Computed values

[DFT (r2SCAN)] half-Heusler TiNiSn, temperature: 300: relative weight of four-phonon processes in the scattering of heat-conducting phonons at 300 K (r2SCAN Boltzmann transport) = 3 %, phonon mean free path at 50% cumulative lattice thermal conductivity at 300 K (BTE, r2SCAN) = 103.2 nm, r2SCAN isotope effect P = (κ_pure − κ_nat)/κ_nat on the lattice thermal conductivity at 300 K = 5.7 %
[r2SCAN+rVV10] Rb2Li2TiTe4 [P42/mcm], temperature: 300: relative weight of four-phonon processes in the scattering of heat-conducting phonons at 300 K (r2SCAN Boltzmann transport) = 16 %, phonon mean free path at 50% cumulative lattice thermal conductivity at 300 K (BTE, r2SCAN) = 11.1 nm
[DFT (r2SCAN)] ZnBe2N2 (zinc beryllium nitride) [I4/mmm], temperature: 300: relative weight of four-phonon processes in the scattering of heat-conducting phonons at 300 K (r2SCAN Boltzmann transport) = 4 %, phonon mean free path at 50% cumulative lattice thermal conductivity at 300 K (BTE, r2SCAN) = 83.9 nm
[DFT (r2SCAN)] rhombohedral BaTiO3, temperature: 300, grain: 20: relative weight of four-phonon processes in the scattering of heat-conducting phonons at 300 K (r2SCAN Boltzmann transport) = 6 %, phonon mean free path at 50% cumulative lattice thermal conductivity at 300 K (BTE, r2SCAN) = 30.2 nm
[r2SCAN+rVV10] Tl2Cu2TiTe4 [C222], temperature: 300: relative weight of four-phonon processes in the scattering of heat-conducting phonons at 300 K (r2SCAN Boltzmann transport) = 30 %, phonon mean free path at 50% cumulative lattice thermal conductivity at 300 K (BTE, r2SCAN) = 2.4 nm
[DFT (r2SCAN)] ordered NaNbTe0.5S1.5 [P3m1], temperature: 300: relative weight of four-phonon processes in the scattering of heat-conducting phonons at 300 K (r2SCAN Boltzmann transport) = 6 %, phonon mean free path at 50% cumulative lattice thermal conductivity at 300 K (BTE, r2SCAN) = 31.4 nm
[DFT (r2SCAN)] BaBe2N2 (barium beryllium nitride) [I4/mcm], temperature: 300: relative weight of four-phonon processes in the scattering of heat-conducting phonons at 300 K (r2SCAN Boltzmann transport) = 9 %, phonon mean free path at 50% cumulative lattice thermal conductivity at 300 K (BTE, r2SCAN) = 17.6 nm
[DFT (r2SCAN)] LaPaN2Se [Amm2], temperature: 300: relative weight of four-phonon processes in the scattering of heat-conducting phonons at 300 K (r2SCAN Boltzmann transport) = 6 %, phonon mean free path at 50% cumulative lattice thermal conductivity at 300 K (BTE, r2SCAN) = 33.6 nm